First-principles data

rocksalt TlBr (001) surface [Fm-3m, No. 225], 13.5 Å thick film
functional: PBE0@PBE
E_vac − E_CBM: 2.26 eV

α-Ga2O3 (0001) surface, 9.0 Å thick film
functional: HSE06@PBE
E_vac − E_CBM: 3.64 eV
lab value: Ga2O3 (C2/m): electron affinity 4 eV

ordered Sn0.5Ge0.5O2 (100) surface [Cmmm, No. 65], 6.5 Å thick film
functional: RPBE
E_vac − E_CBM: 6.70 eV

wurtzite LiCl (11-20) surface, 7.9 Å thick film
functional: HSE06+D3(BJ)
E_vac − E_CBM: 1.46 eV

Cd2MgTe3 (010) surface [Imm2, No. 44], 20.6 Å thick film
functional: PBEsol
E_vac − E_CBM: 4.07 eV

ordered Sc0.5Al0.5N (001) surface [I41/amd, No. 141], 4.2 Å thick film
functional: LAK
E_vac − E_CBM: 2.38 eV

InS [P63/mmc], sheet, 1 layer
functional: PBE+D3(BJ)
E_vac − E_CBM: 4.50 eV

B4P3N, sheet
functional: PBE
E_vac − E_CBM: 3.75 eV

zircon-type ScPO4 (110) surface [I41/amd, No. 141], 9.3 Å thick film
functional: PBE
E_vac − E_CBM: 3.57 eV

ordered ZnS0.8Se0.2 (100) surface [Imm2, No. 44], 5.7 Å thick film
functional: r2SCAN
E_vac − E_CBM: 3.41 eV

ferroelectric TaLiO3 (11-20) surface [R3c, No. 161], 10.3 Å thick film
functional: PBEsol
E_vac − E_CBM: 3.43 eV

ordered Hg0.25Zn0.75S (010) surface [Cm, No. 8], 5.8 Å thick film
functional: PBEsol
E_vac − E_CBM: 3.92 eV

diamond cubic Si [Fd-3m], (001) surface, 6.8 Å film, hydrogen-capped
functional: LDA
E_vac − E_CBM: 3.83 eV

Ta2O5 [Cmmm], (010) surface, 19.7 Å film
functional: LAK
E_vac − E_CBM: 4.31 eV
lab value: Ta2O5 (phase not stated): electron affinity 3.3 eV

wurtzite BN (11-20) surface, 7.7 Å thick film
functional: PBE
E_vac − E_CBM: 2.66 eV
lab value: BN (cubic, F-43m): electron affinity -0.3 eV

PtSe2, 2D sheet
functional: HSE06
E_vac − E_CBM: 4.19 eV